First-principles data

Crystal; Symmetry; Functional; Remark; Energy of formation [eV/atom]
AgInS₂; #31; r2SCAN+D3(BJ)-ATM; -; -0.54
SnSiC; Cm; HSE06 hybrid DFT; -; 0.61
HfTi₄MoN₆; #123; mBEEF; doubtful: it includes the strain energy of another functional's geometry; -1.51
InAl₄As₂Sb₃; #8; r2SCAN meta-GGA; -; -0.36
Mg2Ge2P3Sb; C2; r2SCAN meta-GGA; -; -0.31
Zr3Ti3Zn2Si; P-62m; DFT-LDA; -; -0.37
NbVS₅; #62; HSE06 hybrid DFT; -; -0.57
NbAu; #67; DFT-LDA; -; -0.16
In₂GaAlSb₄; #8; DFT-LDA; doubtful: it includes the strain energy of another functional's geometry; -0.08
TiIr; #65; DFT (PBEsol); -; -0.86
SrCu₂GaSn; #44; r2SCAN meta-GGA; -; -0.28
Al₃PN₂; #156; r2SCAN meta-GGA; -; -0.99
Cs₃AuCl₂; #139; PET-MAD-S 1.6+D3(BJ) (machine-learned potential); -; -1.62
TaCu; Cmcm; HSE06 hybrid DFT; -; 0.17
RuAsSe; P21/c; HSE06 hybrid DFT; doubtful: it includes the strain energy of another functional's geometry; -0.61
Zr₂NiAs₄; #115; DFT (PBEsol); -; -0.86